Computed values

When the reaction Ru(dmpd)* + H* → Ru* + Hdmpd* on Ru(10-15) (Hdmpd: 2,4-dimethyl-1,3-pentadiene, dmpd: 2,4-dimethylpentadienyl) is calculated with harmonic transition-state theory on r2SCAN+rVV10//rev-vdW-DF2 (remark: the same calculation in rev-vdW-DF2 missed its lab check on barriers; the saddle is only one stage's, and another may be higher; DFT didn't follow the whole path), the log10(kf/s⁻¹) at 200 °C, per site at unit coverages is -2.6, the log10(kf/s⁻¹) at 300 °C, per site at unit coverages is 0.1, the log10(kf/s⁻¹) at 400 °C, per site at unit coverages is 1.9 and the log10 kb (s⁻¹ per site, unit coverages) at 300 °C is 4.7.
We ran harmonic transition-state theory on optB88-vdW//rev-vdW-DF2 on CH3N* → CH3* + N* on Mo(110) (remark: the same calculation in rev-vdW-DF2 missed its lab check on barriers) and found that its base-10 logarithm of the forward reaction rate constant in s⁻¹ at 200 °C is -2.4, its base-10 logarithm of the forward reaction rate constant in s⁻¹ at 300 °C is 0.3, its base-10 logarithm of the forward reaction rate constant in s⁻¹ at 400 °C is 2.3 and its log10 kb (s⁻¹ per site, unit coverages) at 300 °C is -4.0.